Computed values

DFT (r2SCAN) gives Ag1 Ga2 Hf1 (P4/mmm) a bulk modulus B of 119 GPa.

the study of a defect (r²SCAN, along one configuration coordinate) predicts that Sb_Se in Ag2 Ga2 S1 Se3 (C2) has a full width at half height of the defect luminescence band at room temperature of 0.23 eV and a defect Huang-Rhys factor S of 7.7.

DFT (r2SCAN) gives Au5 Cd1 La1 (I-4m2) an E_form of -0.5 eV atom⁻¹.

the study of a defect in DD-RSH-CAM (with r²SCAN+rVV10's lattice and size correction) predicts that Cu_i in Bi1 I1 In2 Se4 (Pnma) has a DD-RSH-CAM donor transition level below the conduction band minimum of 0.24 eV, a DD-RSH-CAM acceptor transition level of the defect relative to the valence band maximum of 2.22 eV and a deepest defect level from the nearest band edge (DD-RSH-CAM) of 0.62 eV.

DFT (r2SCAN) predicts that Hf6Co7Ga16 (Fm-3m) has an E_form of -0.4 eV atom⁻¹.

DFT (r2SCAN) predicts that the (110) surface of Co4 Mg9 Y11 (Cmmm) has an E_surf of 1.0 J m-2.

G0W0@r²SCAN, with the vacuum from r²SCAN gives the (010) surface of Ba1 N2 Si1 (Cmce) an EA (G0W0) of -1.99 eV and a G0W0 ionization potential of the most stable surface of 2.62 eV.

DFT (r2SCAN) gives hexagonal BaFeO3 a G of 79 GPa and a Young's modulus of elasticity of 199 GPa.

DFT (r2SCAN) gives Cu1 Ni1 Zn2 (P4/mmm) a G of 45 GPa and a Young's modulus of elasticity of 122 GPa.

G0W0@r²SCAN (with r²SCAN's spin-orbit coupling added) gives wolframite InTaO4 (P2/c) a lowest direct bandgap relative to the fundamental bandgap (one-shot GW with spin-orbit interaction) of 0.21 eV.

r²SCAN, from the Fermi surface gives RhCuBe2 (P4/mmm) a direction-averaged plasma frequency of 6.69 eV.

DFT (r2SCAN) predicts that Na2MgTe2 (Ibam) has a net spin moment of 0.0 Bohr magnetons per atom.

RPBE gives the (110) surface of Cu4 P2 Y1 (P42/mnm) (slab: large) a RPBE adsorption energy of H of -0.816 eV.

DFT (r2SCAN) predicts that Al1 Pb3 Zr5 (P63/mcm) has a density of 9.15 g/cm3, a decomposition energy ΔE_d (compound minus competing phases) of -26 meV per atom, an atomisation energy per atom of 4.95 eV atom⁻¹ and a density of states at the Fermi level of 0.63 per eV per atom.

r²SCAN+rVV10 predicts that N2 Sb1 Sc3 (P63/mmc) has a calculated band gap of 0.0 eV.

the RPA on formation and cohesion (on r²SCAN's orbitals) predicts that S2 Sc3 Te2 (R-3m) has a ΔE_f^RPA of -1.67 eV atom⁻¹ and an E_coh (RPA) of 4.77 eV atom⁻¹.

DFT (r2SCAN) gives Ga41 Mo8 O1 (P1) (without spin polarization) an E_form of -0.2 eV atom⁻¹.

DFT (r2SCAN) gives Co2 Fe1 Ge2 (Pmma) (remark: the magnetic order is undecided) a largest site-resolved magnetic moment of 2.75 Bohr magnetons, a saturation magnetic polarisation J_s of 0.67 T, a spin polarization ratio at the Fermi energy (absolute value) of 46 % and a lowest energy among non-FM spin configurations, referenced to FM of 3 meV per magnetic atom.

DFT (r2SCAN) predicts that the (010) surface of CrB-type SrSi (Cmcm) has a r²SCAN adsorption energy E_ads of molecularly adsorbed NH3 of -0.63 eV.

r²SCAN+rVV10 predicts that ZrTiAs (I4/mmm) has a G of 80 GPa and a Young's modulus of elasticity of 203 GPa.

DFT (r2SCAN) gives LuBiO2 (R-3m) a G of 46 GPa and a Young's modulus of elasticity of 122 GPa.

DFT (r2SCAN) gives the (11-20) surface of greenockite (CdS) (remark: on (11−20), next to Cd and S) a dissociation barrier of adsorbed H2 (r2SCAN) of 1.18 eV, a dissociative adsorption barrier of gas-phase H2 (r2SCAN) of 1.113 eV, an adsorption energy ΔE_ads of H2 dissociated into neighboring fragments, calculated with r2SCAN of 0.85 eV and a r2SCAN saddle-point energy for H2 dissociation of 1.11 eV.

DFT (r2SCAN) gives Lu2 O7 Pb2 (Fd-3m) a bulk modulus B of 164 GPa.

DFT (r2SCAN) gives the (001) surface of Sc16MnAl47 (I4/mmm) an E_surf of 1.5 J m-2.

r²SCAN+rVV10 predicts that Cu1 Gd3 O6 (Ia-3) has a bulk modulus B of 134 GPa.

DFT (PBEsol) gives Th31 Yb1 (Pm-3m) a bulk modulus B of 60 GPa.

DFT (r2SCAN) gives In3 O7 V1 (Cmcm) a density of 6.40 g/cm3, a decomposition energy ΔE_d (compound minus competing phases) of 66 meV per atom and an atomisation energy per atom of 4.91 eV atom⁻¹.

DFT (r2SCAN) predicts that Au1 Pd6 V1 (P4/mmm) has an E_form of -0.2 eV atom⁻¹.

hybrid DFT (HSE06) predicts that Al2 Ge1 Se1 (P-4m2) has a calculated E_g (direct) of 1.24 eV.

DFT (r2SCAN) predicts that Nb1 O4 Sr2 (I4/mmm) has a net spin moment of 0.0 Bohr magnetons per atom.

r²SCAN, against HSE06's band edges predicts that O_N in pyrite-type SiN2 has a position of the defect's donor level below E_CBM of 5.02 eV, an energy depth of the deepest O-related level of 2.59 eV and an acceptor ionization energy of 2.59 eV.

hybrid DFT (HSE06) gives As5 Rb1 Sr2 (Cmc21) a calculated E_g (direct) of 1.26 eV and a calculated band gap in the presence of spin-orbit coupling of 1.03 eV.